DFT results

Q: What does hybrid DFT (HSE06) give for a complex of a N interstitial and a substitutional B impurity at the Ga site in wurtzite GaN in P63mc (charge +2, spin 1/2, about Cs symmetry, nucleus: Ga with 4 N at 1.93 to 1.95 Å, 4.98 Å from the atom with the most spin) (remark: the isotropic part lacks core polarization)?
A: The isotropic hf interaction constant a of ⁶⁹Ga is 6.82 MHz and the anisotropic part (A∥ − a_iso)/2 of the ⁶⁹Ga hyperfine interaction is 0.60 MHz.